Calculations on the band of the scissor of CH2 bonded to C and N (mixed with the antisymmetric deformation of CH3 bonded to C; the higher in wavenumber of 2 such; one mode per cell) at the reacting site before the step O-H* + (O)2Hf(NEtMe)2* → (O)3Hf(NEtMe)* + HNEtMe (earlier: Hf(NEtMe)4 binds at O-H and loses NEtMe as HNEtMe, then the grafted group loses NEtMe as HNEtMe to another O-H) on a-SiO2 surface at a coverage of 4.1 OH/nm² (slab model with a cell area of 1.5 nm²) with r²SCAN+rVV10 (remark: not checked against measurements; one small patch, and a learned potential made the glass) yield a per-cell infrared absorption intensity for light polarized normal to the surface of 0.4 km/mol.